DFT results

scalar-relativistic r2SCAN run on Ni + I system (two neutral atoms in free space), lowest electronic state identified finished: energy separation of the two lowest-lying electronic configurations found at an internuclear distance of 1.8 Å = 0.21 eV, energy separation of the two lowest-lying electronic configurations found at an internuclear distance of 2 Å = 0.01 eV, energy separation of the two lowest-lying electronic configurations found at an internuclear distance of 2.2 Å = 0.06 eV
scalar-relativistic r2SCAN run on W + Ir system (two neutral atoms in free space), lowest electronic state identified finished: energy separation of the two lowest-lying electronic configurations found at an internuclear distance of 1.6 Å = 0.68 eV, energy separation of the two lowest-lying electronic configurations found at an internuclear distance of 2 Å = 0.81 eV
scalar-relativistic r2SCAN run on Kr + Sb system (two neutral atoms in free space), lowest electronic state identified finished: energy separation of the two lowest-lying electronic configurations found at an internuclear distance of 0.3 Å = 0.52 eV, energy separation of the two lowest-lying electronic configurations found at an internuclear distance of 0.35 Å = 0.31 eV, energy separation of the two lowest-lying electronic configurations found at an internuclear distance of 0.4 Å = 0.04 eV, energy separation of the two lowest-lying electronic configurations found at an internuclear distance of 0.45 Å = 0.53 eV, energy separation of the two lowest-lying electronic configurations found at an internuclear distance of 0.5 Å = 0.02 eV, energy separation of the two lowest-lying electronic configurations found at an internuclear distance of 0.6 Å = 0.17 eV
scalar-relativistic r2SCAN run on Mo + Te system (two neutral atoms in free space), lowest electronic state identified finished: energy separation of the two lowest-lying electronic configurations found at an internuclear distance of 1.3 Å = 0.43 eV, energy separation of the two lowest-lying electronic configurations found at an internuclear distance of 1.4 Å = 0.29 eV, energy separation of the two lowest-lying electronic configurations found at an internuclear distance of 1.5 Å = 0.04 eV, energy separation of the two lowest-lying electronic configurations found at an internuclear distance of 1.6 Å = 0.31 eV, energy separation of the two lowest-lying electronic configurations found at an internuclear distance of 1.8 Å = 0.10 eV, energy separation of the two lowest-lying electronic configurations found at an internuclear distance of 2 Å = 0.50 eV
scalar-relativistic r2SCAN run on an isolated pair of neutral Te and Ba atoms, lowest electronic state found finished: energy separation of the two lowest-lying electronic configurations found at an internuclear distance of 1.1 Å = 0.55 eV, energy separation of the two lowest-lying electronic configurations found at an internuclear distance of 1.2 Å = 0.64 eV, energy separation of the two lowest-lying electronic configurations found at an internuclear distance of 1.3 Å = 0.60 eV, energy separation of the two lowest-lying electronic configurations found at an internuclear distance of 1.4 Å = 0.24 eV, energy separation of the two lowest-lying electronic configurations found at an internuclear distance of 1.5 Å = 0.28 eV, energy separation of the two lowest-lying electronic configurations found at an internuclear distance of 1.6 Å = 0.71 eV
scalar-relativistic r2SCAN run on an isolated pair of neutral Ni and Tc atoms, lowest electronic state found finished: energy separation of the two lowest-lying electronic configurations found at an internuclear distance of 0.8 Å = 0.73 eV, energy separation of the two lowest-lying electronic configurations found at an internuclear distance of 0.9 Å = 0.38 eV, energy separation of the two lowest-lying electronic configurations found at an internuclear distance of 1 Å = 0.05 eV, energy separation of the two lowest-lying electronic configurations found at an internuclear distance of 1.1 Å = 0.10 eV, energy separation of the two lowest-lying electronic configurations found at an internuclear distance of 1.2 Å = 0.01 eV, energy separation of the two lowest-lying electronic configurations found at an internuclear distance of 1.3 Å = 0.25 eV
scalar-relativistic r2SCAN run on B + Na system (two neutral atoms in free space), lowest electronic state identified finished: energy separation of the two lowest-lying electronic configurations found at an internuclear distance of 1.6 Å = 0.82 eV, energy separation of the two lowest-lying electronic configurations found at an internuclear distance of 1.8 Å = 0.24 eV, energy separation of the two lowest-lying electronic configurations found at an internuclear distance of 2 Å = 0.15 eV, energy separation of the two lowest-lying electronic configurations found at an internuclear distance of 2.2 Å = 0.40 eV
scalar-relativistic r2SCAN run on C + F system (two neutral atoms in free space), lowest electronic state identified finished: energy separation of the two lowest-lying electronic configurations found at an internuclear distance of 0.3 Å = 0.51 eV, energy separation of the two lowest-lying electronic configurations found at an internuclear distance of 0.35 Å = 0.38 eV, energy separation of the two lowest-lying electronic configurations found at an internuclear distance of 0.4 Å = 0.61 eV, energy separation of the two lowest-lying electronic configurations found at an internuclear distance of 0.45 Å = 0.61 eV, energy separation of the two lowest-lying electronic configurations found at an internuclear distance of 0.5 Å = 0.58 eV, energy separation of the two lowest-lying electronic configurations found at an internuclear distance of 0.6 Å = 0.42 eV